DFT results

Formula, Case, Method, Remark, "Zr 3d5/2 core ionization energy (relative to the vacuum level of the surface with no adsorbate, calibrated using one experimental peak) [eV]"
clean (-111)-oriented monoclinic ZrO₂ surface, "surface Zr atom (bonded to 6 O, and to C and F of the adsorbate; 1.3 Å below the adsorbate-free surface's top heavy atom) beside intact adsorbed hexafluorobutadiene, coverage 0.75 per nm²", r2SCAN ΔSCF on r2SCAN+rVV10 geometries, "its lab check passed, but had no case like this; its calibration, in a metal, may not carry over; at best metastable, as a reacted form is lower; less sure for a transition metal in a compound", 186.44